Calculated properties

Formula, Symmetry, Case, Functional, Remark, Result
tetragonal Rb4OBrI, "I4mm, #107", with the lattice vectors of K4OBrI, PBEsol, doubtful, mean electronic dielectric constant ε∞ 3.145; mean long-wavelength refractive index 1.773
orthorhombic AlGa4P5, "Imm2, #44", -, r²SCAN+D4, -, mean electronic dielectric constant ε∞ 8.921; mean long-wavelength refractive index 2.987
orthorhombic AlZn2AgSe2S2, "Fmm2, #42", -, PBEsol, -, mean electronic dielectric constant ε∞ 6.826; mean long-wavelength refractive index 2.613
trigonal RhAgCs2Cl6, "P-3m1, #164", -, LDA, -, mean electronic dielectric constant ε∞ 3.443; mean long-wavelength refractive index 1.855
monoclinic CdPb2SeS2, "C2/c, #15", -, r2SCAN, doubtful, mean electronic dielectric constant ε∞ 12.37; mean long-wavelength refractive index 3.517
triclinic Al2Be2Si2P5N, "P1, #1", [100] axis strained uniaxially by -2.4%, PBEsol, doubtful, mean electronic dielectric constant ε∞ 10.10; mean long-wavelength refractive index 3.178
monoclinic Al2Cu2SeSTe2, "C2, #5", [010] axis strained uniaxially by +1.5%, PBEsol, doubtful, mean electronic dielectric constant ε∞ 9.184; mean long-wavelength refractive index 3.030
orthorhombic Zn2CdMgSe4, "Amm2, #38", -, PBEsol, doubtful, mean electronic dielectric constant ε∞ 6.790; mean long-wavelength refractive index 2.606
orthorhombic HfLaNO2, "I212121, #24", -, r²SCAN+D3(BJ), -, mean electronic dielectric constant ε∞ 5.821; mean long-wavelength refractive index 2.413
YSc2InN4, Pmmm, -, PBEsol, doubtful, mean electronic dielectric constant ε∞ 10.21; mean long-wavelength refractive index 3.195
orthorhombic Zn2Ca2SrBaTe6, "Amm2, #38", -, PBEsol, -, mean electronic dielectric constant ε∞ 7.695; mean long-wavelength refractive index 2.774
rhombohedral Na6SrF8, "R-3, #148", -, r²SCAN+D3(BJ), -, mean electronic dielectric constant ε∞ 1.871; mean long-wavelength refractive index 1.368; birefringence (ne − no) 0.008
cubic SiC2N4, "Pn-3m, #224", external pressure of 4 GPa, LDA, -, mean electronic dielectric constant ε∞ 2.626; mean long-wavelength refractive index 1.621; birefringence (ne − no) 0.000
monoclinic Cs6H4IBr, "C2/m, #12", -, PBEsol, -, mean electronic dielectric constant ε∞ 3.085; mean long-wavelength refractive index 1.756
monoclinic ZrHfPbBaO6, "Cm, #8", -, r2SCAN, -, mean electronic dielectric constant ε∞ 4.915; mean long-wavelength refractive index 2.217
rhombohedral RbIF6, "R-3, #148", with the lattice vectors of CsIF6, HLE16, -, mean electronic dielectric constant ε∞ 1.977; mean long-wavelength refractive index 1.406; birefringence (ne − no) 0.021